Calculated properties

1. chlorinated α-Al2O3(0001) surface with 5.1 nm⁻² terminal Cl and 5.1 nm⁻² bridging OH, surface Cl atom (bonded to Al; accepting an H bond from O; 0.2 Å below the adsorbate-free surface's top heavy atom) beside the adsorbed product of the step O-H* + SiH(NMe2)3 → O-SiH(NMe2)2* + HNMe2, coverage 0.73 per nm²: HSE06 ΔSCF on r2SCAN+rVV10 geometries (remark: its lab check passed, but had no case like this; the product may have lower forms) Cl 2p3/2 core ionization energy (relative to the vacuum level of the surface with no adsorbate, calibrated using one experimental peak) 205.21 eV
2. SiO2 on (001)-oriented Si, Si atom (bonded to 3 O at 1.64 to 1.69 Å and 1 S at 2.00 Å; bonded to the added S; 3.1 Å into the amorphous SiO2 from the interface) at a Si dangling bond (backed by three O) with added S (charge -1; 2.9 Å into the amorphous SiO2 from the interface) in a stack: r2SCAN ΔSCF on HSE06 geometries (remark: atoms' shifts narrowly missed their lab check; one small model of the interface; the frozen core made Si's shifts 12% too large in test molecules) defect-induced shift in the Si 2p binding energy of the same atom -1.51 eV
3. In-Zn-O in the amorphous phase (In:Zn at. ratio 1:3), O atom (bonded to 1 In and 2 Zn; 1.86 Å from the defect) at an O vacancy holding two H (charge +2; as one H on metal and a hydroxyl; the missing O was bonded to 4 Zn; nearest metals Zn at 1.9 Å, Zn at 1.9 Å, Zn at 2.1 Å, Zn at 3.2 Å and Zn at 3.4 Å): r2SCAN (remark: not checked against measurements; a learned potential made the glass; without the cell's charged background, about 0.2 eV higher per unit of positive charge; with the core hole its sign may differ) initial-state O 1s core-level shift (CLS) from the mean O binding energy in the defect-free film -0.01 eV, change in the atom's initial-state O 1s binding energy on introducing the defect 0.24 eV
4. adlayer of vtms on Al/Cu-terminated θ-CuAl2(101), 1.41 nm² cell, vtms: vinyltrimethylsilane, SiC5H12: rev-vdW-DF2 (remark: not checked against measurements; the surface itself rearranges; a forced packing, past saturation) mean adsorption energy per adsorbate at 4.3 per nm² (negative values mean binding) 0.02 eV
5. In-Ga-O in the amorphous phase (In:Ga at. ratio 2:1), O atom (bonded to 1 In and 2 Ga; 3.28 Å from the defect) at an O vacancy holding one H (charge -1; as H on metal; the missing O was bonded to 2 In and 2 Ga; nearest metals In at 1.9 Å, Ga at 2.1 Å, In at 2.2 Å, Ga at 2.3 Å and Ga at 3.4 Å): HSE06 on r2SCAN geometries (remark: such values missed their lab check; a learned potential made the glass; it may ionize in a larger cell; metals trap two of the electrons, and in HSE06 such forms are almost never as stable as charge +1; includes a lasting rearrangement of the glass) C_Q(¹⁷O) 3.55 MHz
6. HfO2 (Pca21), F on O's site next to Ti on Hf's site, charge +2, spin 1/2, on the O site with 3 Hf at a mean 2.10 Å, about C1 symmetry, nucleus: Ti with 6 O at 1.88 to 2.10 Å and 1 F at 2.47 Å, part of the defect, 2.1 Å from the atom with the most spin: DD-PBE0 on HSE06 geometries (remark: the electron may be partly the host's own) integrated spin magnetization in the atom's Voronoi volume -0.037 electrons
7. RuF5(ads) → RuF4(ads) + F(ads) on Ru(0001) at a CO precoverage of 7.9 nm⁻², 1.02 nm² cell: optB88-vdW//rev-vdW-DF2 (remark: the same calculation in rev-vdW-DF2 missed its lab check on clean surfaces' barriers) forward activation barrier from the adsorbed reactant 0.14 eV, apparent activation barrier, referenced to the gas-phase reactant -3.39 eV, ΔΔE_TS (covered − clean, each vs. gas phase) 0.84 eV
8. iPrOH adsorbed on α-cristobalite SiO2(101) with 4.9 F per nm², coverage 0.61 per nm², intact: ωB97M-V//r2SCAN+rVV10 (remark: not checked against measurements) adsorption energy (negative if bound) -0.55 eV
9. fragmentation of surface-bound IrCl(CO)3 into surface-bound IrCl(CO)2 and CO on IrAl(110) with Al/Ir termination and a pre-existing Ir adlayer of 15.6 atoms nm⁻², 1.02 nm² cell: optB88-vdW//rev-vdW-DF2 (remark: the same calculation in rev-vdW-DF2 missed its lab check on clean surfaces' barriers; the barrier may be far too high, as the path may not begin at the reactant's lowest pose) apparent activation barrier, referenced to the gas-phase reactant -3.46 eV
10. ordered Hf0.5Zr0.5O2 (#7), N_{O}-N_{O} pair, polar orthorhombic phase, Hf and Zr in alternate (001) planes, charge +1, spin 1/2, on the O site with 1 Hf and 2 Zr at a mean 2.11 Å and the O site with 1 Hf and 2 Zr at a mean 2.11 Å, about C1 symmetry: HSE06 net unpaired spin on all hafnium atoms combined 0.04 electrons, net unpaired spin on all nitrogen atoms combined 0.84 electrons, net unpaired spin on all oxygen atoms combined 0.07 electrons, net unpaired spin on all zirconium atoms combined 0.04 electrons
11. H/Si(111), reaction GeH3SiH3(g) + H* → SiH3* + GeH4(g) (exchange with a surface group; the molecule's Si atom gives one of its own H atoms to the leaving group, and takes the surface's) at a surface Si atom, 1.15 nm² cell: transition-state theory on HSE06-D3(BJ)//r2SCAN+rVV10 (remark: not checked against measurements) log10 of the number of barrier crossings per second per free site from the gas at 1 Torr and 400 °C -9.3, log10 of the number of barrier crossings per second per free site from the gas at 1 Torr and 600 °C -6.6, log10 of the number of barrier crossings per second per free site from the gas at 1 Torr and 800 °C -4.8, log10 of the number of barrier crossings per second per free site from the gas at 1 Torr and 1000 °C -3.6, log10 surface reaction rate constant (s⁻¹, from the adsorbed state, 400 °C) -1.3, log10 surface reaction rate constant (s⁻¹, from the adsorbed state, 600 °C) 1.8
12. indium(III) arsenide (InAs) (#216), in biaxial tension in (111), equal strains in the plane, free along its normal: PBEsol (remark: not checked against measurements) theoretical biaxial strength at the first true-stress peak 9.78 GPa, biaxial engineering strain at peak stress 20 %
13. F⁻ attack on a MoO2(OH)-OMoO2OH cluster representing MoO3 with Mo–O bond rupture in aqueous medium, 4 further explicit waters, etchant at 1 mol/L, a path on which the metal first binds the new group: ωB97M-V/C-PCM//B3LYP-D4 (remark: this method missed its lab check; the metal has fewer neighbors than in many solids, so may react far more easily than its film; the metal may hold too few waters; ωB97M-V's barriers on metals are below measured ones; forms with a further bridge, which can be much lower, were left out) ΔG‡ at 25 °C (maximum rise in G from the reactants or any prior minimum) 48.6 kJ/mol, base-10 logarithm of the per-bond Eyring rate in s⁻¹ at 25 °C and an etchant concentration of 1 mol L⁻¹ 4.3
14. monoclinic ZrO2 (P21/c), Y on Zr's site next to Y on Zr's site, charge -1, spin 1/2, about C1 symmetry, nucleus: Y with 7 O at 2.18 to 2.32 Å, part of the defect, 2.27 Å from the atom with the most spin: HSE06 (remark: this charge is never the stable one; the isotropic part lacks core polarization) ⁸⁹Y isotropic hyperfine coupling constant 4.80 MHz, ⁸⁹Y dipolar hyperfine coupling constant T (A∥ = A_iso + 2T) -0.22 MHz
15. W at the Rh(111)/bcc Ta(110) coincidence interface, one solute atom per 0.75 nm², matched at 6:5 surface cells, rotated by 19.5°, Ta strained by -0.4% and -2.4%: r2SCAN (remark: not checked against measurements; an idealized interface, with no sites tried inside the Ta) segregation energy at the most stable site, relative to a substitutional site in bulk Rh (negative = favorable segregation) 0.13 eV
16. Si3N4 with an overlayer of SiO2, Si atom (bonded to 2 O at 1.65 to 1.66 Å and 2 N at 1.70 to 1.71 Å; 1.6 Å from the defect's centre; 1.3 Å into the amorphous Si3N4 from the interface) at an O vacancy (charge +2; 0.2 Å into the amorphous SiO2 from the interface) in a stack: PBEsol ΔSCF on HSE06 geometries (remark: atoms' shifts narrowly missed their lab check; one small model of the interface; the defect has rebonded away from its first site; the frozen core made Si's shifts 12% too large in test molecules; not converged with the cell's size) EB − ⟨EB⟩ for Si 2p (average taken inside the amorphous Si3N4 without the defect) 2.02 eV, Si 2p ΔBE (initial-state part, ref. mean BE inside a-Si3N4 without the defect) 1.71 eV
17. aqueous conversion of [B(C2H3O2)2(OH)(H2O)] (tetrahedral, singlet, ligand bound by 2 carboxyl O) to [B(C2H3O2)(C2H4O2)(OH)2] (tetrahedral, singlet, ligand bound by 2 carboxyl O, protonated at carboxyl O), balanced by liquid water; ligand, in any protonation state: acetate: PBE0-D3(BJ)/SMD//B3LYP-D4 with no outer waters (remark: not checked against measurements) standard Gibbs energy change (ΔG°, 25 °C) -5.9 kJ/mol
18. Si0.5Ge0.5(100)(2×1) surface with one hydrogen atom bonded to each end of every dimer, surface Si atom (bonded to 3 Ge, and to B of the adsorbate; level with the adsorbate-free surface's top heavy atom) beside the adsorbed product of the step Si-H* + BCl3 → Si-BCl2* + HCl, coverage 0.82 per nm²: HSE06 ΔSCF on r2SCAN+rVV10 geometries (remark: its lab check passed, but had no case like this; one random arrangement of the alloy; the product may have lower forms) Si 2p3/2 core ionization energy (relative to the vacuum level of the surface with no adsorbate, calibrated using one experimental peak) 103.99 eV, Si 2p3/2 core-level shift with respect to the substrate line -0.01 eV
19. hexagonal La2O3 (P-3m1), C on O's site, net spin 1 μB at charge +3 and 2 μB at charge +2, in a metastable form at charge +2: DD-r2SCAN (remark: one charge is never the lowest (negative U); such values missed their lab check) lattice relaxation energy in charge state +3, starting from the relaxed structure of charge state +2 1.19 eV, Huang–Rhys factor on the q = +3 potential energy surface, starting from the q = +2 structure 51, ħω_eff, charge state q = +3, along the +3/+2 configuration coordinate 19 meV, lattice relaxation energy in charge state +2, starting from the relaxed structure of charge state +3 1.18 eV, Huang–Rhys factor on the q = +2 potential energy surface, starting from the q = +3 structure 51, ħω_eff, charge state q = +2, along the +3/+2 configuration coordinate 19 meV
20. SiO2 on the polar faces of GaN, O atom (bonded to 1 H at 0.97 Å, 1 Si at 1.70 Å and 1 Ga at 1.94 Å; bonded to the added H; 1.1 Å into the amorphous SiO2 from the interface at the Ga face (0001) of GaN) at an O vacancy with added H (charge +3; 1.6 Å into the amorphous SiO2 from the interface at the Ga face (0001) of GaN) in a stack: HSE06 ΔSCF (remark: atoms' shifts narrowly missed their lab check; one small model of the interface; atoms move off their sites; the passivant doesn't stay bonded at the defect) defect-induced shift in the O 1s binding energy of the same atom 4.64 eV
21. unsupported w-GaN(0001) film (P6_3mc, 3 cation layers), 2×2 cell, with 3 × (OH⁻ added on the positive face and H⁺ added on the negative face) per 35 Å² cell: HSE06 on r2SCAN+rVV10 geometries (remark: not checked against measurements) specific surface energy (mean of both faces, relative to the crystal and free H2O at 0 K) 0.3 J/m2, E − E(bulk P63mc wurtzite + free H2O) at 0 K 101.0 meV per cation
22. orthorhombic antipolar ZrO2 (space group No. 61, Pbca) containing lanthanum on 6.25% of its cation sites and charge-balancing oxygen vacancies on 1.56% of its O sites, clamped to the polar phase's (111) plane at -1% biaxial strain, in its own lowest orientation, one quasi-random Zr30La2O63 cell: HSE06 on r2SCAN+rVV10 geometries (remark: not checked against measurements) film energy relative to the polar orthorhombic phase (Pca2_1) film 0.8 meV per formula unit
23. 4H-carborundum (#186), Si_{C}-C_{i} pair, 4H polytype, charge +1, spin 1/2, on the quasi-cubic site of C, about Cs symmetry, nucleus: C with 4 Si at 1.85 to 1.89 Å, 3.97 Å from the atom with the most spin, mean of 2 alike: DD-PBE0 on HSE06 geometries (remark: this charge is never the stable one) isotropic HFCC for ¹³C 9.49 MHz, ¹³C anisotropic hyperfine parameter b (A∥ = a + 2b) 1.59 MHz, integrated spin magnetization in the atom's Voronoi volume 0.015 electrons
24. Ir atom dissolved interstitially in amorphous HfAl2O5, mean over cells' lowest sites: DD-PBE0 on r2SCAN geometries (remark: not checked against measurements; a learned potential made the glass) (3+/2+) level relative to the valence band maximum 2.40 eV, (2+/+) level relative to the valence band maximum 3.16 eV, (+/-) level relative to the valence band maximum 4.72 eV
25. otherwise uncovered germanium (001) surface with 2×1 periodicity, reaction F* + H* → HF(g) (recombinative desorption) at facing atoms of two dimer rows (Ge-F and Ge-H), 2.56 nm² cell: r2SCAN+rVV10 (remark: not checked against measurements) ΔE_rxn (separated products) 1.32 eV, ΔEr to the adsorbed product state, prior to desorption 1.00 eV, energy needed to release the adsorbed product into the gas phase 0.32 eV
26. gas-phase dissociative electron attachment e⁻ + AlMe2(iPr-amd) → AlMe(iPr-amd)⁻ + CH3, iPr-amd: N,N'-diisopropylacetamidinato: r2SCAN-D4//ωB97X-D3(BJ) (remark: not checked against measurements) thermochemical onset at 0 K 3.08 eV
27. non-crystalline In–Ga–Zn oxide with [In]:[Ga]:[Zn] = 1:3:6, O atom (neighbours Zn at 1.90 Å (which has 4 O), Zn at 1.93 Å (3 O), Zn at 1.98 Å (2 O); 2.61 Å from the defect) at an O vacancy with one H 2.9 Å away (charge -1; as H on metal; the missing O was bonded to 1 Ga and 3 Zn; the metals nearest to the vacant site are Zn at 1.7 Å, Ga at 1.7 Å, Zn at 1.7 Å, Zn at 2.6 Å and Zn at 2.9 Å): r2SCAN (remark: such values missed their lab check; a learned potential made the glass; metals trap two of the electrons, and in HSE06 such forms are almost never as stable as charge +1) C_Q(¹⁷O) 2.47 MHz, asymmetry parameter η of the electric field gradient tensor 0.69
28. non-crystalline In–Ga–Zn oxide with [In]:[Ga]:[Zn] = 5:1:3, O atom (bonded to 2 In and 1 Ga; 3.93 Å from the defect) at interstitial H (charge -1; as H on metal; nearest metals In at 1.8 Å, In at 2.0 Å, Zn at 2.5 Å, Zn at 2.7 Å and In at 2.9 Å): r2SCAN (remark: not checked against measurements; a learned potential made the glass; usually not the lowest form at this charge; without the cell's charged background, about 0.2 eV higher per unit of positive charge; with the core hole its sign may differ) initial-state O 1s core-level shift (CLS) from the mean O binding energy in the defect-free film -0.36 eV, change in the atom's initial-state O 1s binding energy on introducing the defect -0.29 eV
29. a-InGaZnO4 (6.9 OH/nm²), band of the O-H stretch of hydrogen-bonded OH bonded to Ga and In (one mode per cell) at the reacting site before the step O-SiH2(NHtBu)* + H2O → O-SiH2(OH)* + tBuNH2 (earlier: SiH2(NHtBu)2 binds at O-H and loses NHtBu as tBuNH2), 1.2 nm² cell: r2SCAN+rVV10 (remark: such values missed their lab check in r2SCAN+rVV10; one small patch, and a learned potential made the glass) harmonic vibrational frequency 3205 1/cm, harmonic freq. (deuterated, H → D) 2339 1/cm
30. β-gallia, Li_{Ga}-Si_{Ga} pair, charge 0, spin 1/2, on the Ga site with 4 O at a mean 1.84 Å and the Ga site with 4 O at a mean 1.84 Å, about C1 symmetry, nucleus: Ga with 4 O at 1.83 to 1.86 Å, 3.3 Å from the atom with the most spin: HSE06 (remark: the isotropic part lacks core polarization) gallium-69 contact hyperfine constant -14.0 MHz, b(⁶⁹Ga) (axial hf term, A∥ = a + 2b) 0.49 MHz
31. non-crystalline In–Ga–Zn oxide with [In]:[Ga]:[Zn] = 2:1:3, nearest metal to an H on metal at an O vacancy holding one H (charge +1): LAK ΔSCF on r2SCAN geometries (remark: not checked against measurements; a learned potential made the glass; without the cell's charged background, about 0.2 eV higher per unit of positive charge) avg. ΔBE(Ga 2p) (4 Ga sites, vs. mean Ga BE of the defect-free film) 0.23 eV, Ga 2p binding energy minus its mean value in the defect-free film (minimum over 4 Ga sites) 0.07 eV, highest gallium 2p binding-energy shift among the 4 sites occupied by gallium, with that element's mean in the defect-free film taken as zero 0.34 eV
32. amorphous Ga-Zn oxide (Ga:Zn = 1:2), Zn atom (bonded to 5 O; 2.35 Å from the defect) at interstitial H (charge -1; as a hydroxyl; nearest metals Zn at 2.2 Å, Zn at 2.4 Å, Zn at 2.4 Å, Zn at 2.4 Å and Zn at 2.7 Å): r2SCAN (remark: not checked against measurements; a learned potential made the glass; metals trap two of the electrons, and in HSE06 such forms are almost never as stable as charge +1; includes a lasting rearrangement of the glass; without the cell's charged background, about 0.2 eV higher per unit of positive charge; with the core hole its sign may differ) initial-state Zn 1s core-level shift (CLS) from the mean Zn binding energy in the defect-free film 0.02 eV, change in the atom's initial-state Zn 1s binding energy on introducing the defect 0.24 eV